r2SCAN on r2SCAN+rVV10 geometries predicts that a surface Cu atom (bonded to 9 Cu, and to As of the adsorbate; 0.1 Å above the adsorbate-free surface's top heavy atom) beside intact adsorbed AsMe3 on Cu(111) (clean surface) (coverage 1.14 per nm²) has a Bader charge of Cu (ground state) of -0.01 e and a Bader charge of Cu (with the core hole, counting its charge) of 0.50 e.